Calculated properties

## MnIn2SeS3 [P1]
r²SCAN+rVV10 results
formation energy: -0.8 eV/atom

## C14H9MnO7 [P-1]
r²SCAN+rVV10 results
formation energy: -0.4 eV/atom

## TlCuMnCl6 (thallium copper manganese chloride) [C2]
r²SCAN+U+rVV10 results
formation energy: -1.0 eV/atom

## Y3RhIr2Al2Sn [Amm2]
r²SCAN results
formation energy: -0.9 eV/atom